Calculations on the (010) surface of SrSbO2Cl (P21/m) (6.2 Å film) with DFT (r2SCAN) yield an ionization energy of 5.5 eV.
With DFT-PBEsol, we obtain for the (100) face of GeS2 (Fdd2) (9.2 Å slab) an ionization energy of 5.7 eV.
With HSEsol+SOC, we obtain for the (010) face of Cs2PdTe2 (Immm) (8.2 Å slab) an ionization energy of 4.1 eV.
With DFT (r2SCAN), we obtain for the (010) face of Cr2Ag2SbS6 (C2/m) (10.7 Å slab) an ionization energy of 5.2 eV.
Calculations on the (010) face of TbH2O2Cl (P2_1/m) (3.6 Å slab) with HSE03 (remark: not the ground state; doubtful: the cells may differ in a second way, such as a distortion that only some of them made, so their differences needn't come from the stated change) yield an ionization energy of 7.0 eV.
With hybrid DFT (HSE06), we obtain for the (010) face of IrAsTe (Pca2_1) (6.2 Å slab) an ionization energy of 5.6 eV.
With hybrid DFT (HSE06), we obtain for the (110) face of Li2CdGeS4 (Pmn2_1) (10.2 Å slab) an ionization energy of 6.6 eV.
Calculations on a (100) surface slab of Tl2HSBr (~12 Å thick, indexed on the ordered crystal's axes, outermost Tl replaced by Cs) with DFT (r2SCAN) yield an ionization energy of 4.3 eV.
Calculations on the (110) face of LiCaCoH6 (F-43m) (4.7 Å slab) with hybrid DFT (HSE06) yield an ionization energy of 6.4 eV.
Calculations on the (100) face of Zn5SeTe4 (I-4m2) (8.5 Å slab) with vdW-DF2 yield an ionization energy of 5.5 eV.
Calculations on the (100) surface of Mg2SnSiP4 (I-4) (11.6 Å film) with hybrid DFT (HSE06) yield an ionization energy of 5.4 eV.
Calculations on a sheet of Bi2Sb4S4Te5 with DFT-PBEsol yield an ionization energy of 5.2 eV.
With HISS, we obtain for the (010) face of AcCN2F (P2_1/m) (6.2 Å slab) an ionization energy of 5.8 eV.
Calculations on the (001) face of InP (P4_2/mnm) (6.2 Å slab) with DFT-PBEsol yield an ionization energy of 5.1 eV. In the lab, InP (F-43m) shows an ionisation energy of 5.85 eV.
Calculations on a sheet of CaTlBr3 with hybrid DFT (HSE06) yield an ionization energy of 7.1 eV.
With N12-SX, we obtain for the (001) face of KCN (Pmmn) (21.1 Å slab) an ionization energy of 7.4 eV.
Calculations on a sheet of MgMoO4 (C2/c) (2 layers) with HSE06+D3 yield an ionization energy of 9.2 eV.
With DFT-PBEsol, we obtain for the (11-20) surface of ThCu2P2 (P-3m1) (5.9 Å film) an ionization energy of 3.8 eV.
Calculations on the (100) face of wurtzite-derived orthorhombic ZnSnN2 (Pna2_1) (8.8 Å slab) with DFT (r2SCAN) yield an ionization energy of 5.2 eV.
Calculations on the (11-20) face of HgBiAs (P3m1) (10.2 Å slab) with DFT (r2SCAN) yield an ionization energy of 4.5 eV.
With optB86b-vdW, we obtain for a free-standing 2D crystal of ZrTeS4 (P2/m) (4L) an ionization energy of 6.1 eV.
Calculations on the (110) surface of zinc-blende BePo (F-43m) (8.2 Å film) with LAK yield an ionization energy of 4.8 eV.
With MS-PBEl, we obtain for the (100) surface of Ga2BAs3 (I-4m2) (7.5 Å film) an ionization energy of 4.6 eV.
Calculations on the (100) face of MnZn2N3 (Cmc2_1) (4.7 Å slab) with HSE03 (remark: not the ground state; doubtful: this k-mesh is coarse for a metal) yield an ionization energy of 5.1 eV.
With DFT (r2SCAN), we obtain for the (010) face of SrZnO2 (Pna2_1) (10.8 Å slab) an ionization energy of 4.1 eV.
With N12, we obtain for the (010) face of Mg2C3 (C2/m) (9.3 Å slab) an ionization energy of 3.9 eV.
Calculations on the (100) face of MgCdZn3Te5 (Imm2) (6.6 Å slab) with DFT (LDA) yield an ionization energy of 5.4 eV.
With optB88-vdW, we obtain for the (001) face of KGaSe2 (C2/c) (16.1 Å slab) an ionization energy of 5.2 eV.
Calculations on the (100) face of Al3B2As5 (I-4m2) (7.4 Å slab) with DFT (LDA) yield an ionization energy of 4.9 eV.
Calculations on the (11-20) face of TlCdInBr6 (P312) (3.5 Å slab) with SG4 yield an ionization energy of 6.9 eV.
Calculations on the (11-20) face of hexagonal delafossite YCuO2 (5.3 Å slab) with hybrid DFT (HSE06) yield an ionization energy of 4.6 eV.
Calculations on the (110) surface of Fr2Ni3S4 (Fmmm) (10.1 Å film) with hybrid DFT (HSE06) yield an ionization energy of 3.8 eV.